Simulation summary

strontium ruthenium oxide (Sr3Ru4O12) (I4/mmm, tetragonal) | r2SCAN meta-GGA | energy of formation -1.8 eV/atom
B-type dysprosium oxide | r2SCAN meta-GGA | energy of formation -3.9 eV/atom; vs measured: Dy2O3 (α cubic, Ia-3): formation enthalpy -1866 kJ/mol
silver zinc nickel oxide (AgZn7Ni8O16) (R-3m, rhombohedral) | HSE06 hybrid DFT | energy of formation -1.3 eV/atom
intermetallic Co4Rh (I4/m, tetragonal) | r2SCAN meta-GGA | energy of formation 0.0 eV/atom
Sn12Pt18Sb24Cl (P1, triclinic), no spin | r2SCAN meta-GGA | energy of formation -0.5 eV/atom
Sc2CBi (P63/mmc, hexagonal) | r2SCAN+rVV10 | energy of formation -0.8 eV/atom
Mo4O11 (P21/c) | r2SCAN meta-GGA | energy of formation -2.1 eV/atom; vs measured: formation enthalpy -1.9579 eV/atom (mP60, single crystal, 298.15 K, derived from peritectic phase equilibrium)
V5Se8 (C2/m) | r2SCAN+rVV10 | energy of formation -1.0 eV/atom
potassium gallium selenide (K3GaSe3) (P21/c, monoclinic) | r2SCAN+rVV10 | energy of formation -1.3 eV/atom
TiNi6Ge (P4/mmm) | r2SCAN meta-GGA | energy of formation -0.4 eV/atom
magnesium indium tantalum oxide (Mg2InTaO6) (R3, rhombohedral) | r2SCAN meta-GGA | energy of formation -2.7 eV/atom
AgMg2InS4 (Pmn21) | r2SCAN meta-GGA | energy of formation -1.1 eV/atom
hafnium molybdenum carbide (Hf2MoC3) (P-3m1, trigonal) | r2SCAN meta-GGA | energy of formation -0.7 eV/atom
BiIn3Te2 (P3m1) | r2SCAN+rVV10 | energy of formation -0.3 eV/atom
orthorhombic copper zinc silicon selenide | HSE06 hybrid DFT | energy of formation -0.6 eV/atom
intermetallic TiSn2 (Fddd, orthorhombic) | r2SCAN+rVV10 | energy of formation -0.3 eV/atom